Simulation summary

- BaSrTe2O6 (Pm): DFT-LDA (remark: without LO-TO splitting) highest zone-center phonon frequency 743 cm-1
- ordered In₀.₅Al₀.₅N (P3m1, trigonal): optB88-vdW (remark: without LO-TO splitting) highest zone-center phonon frequency 694 cm-1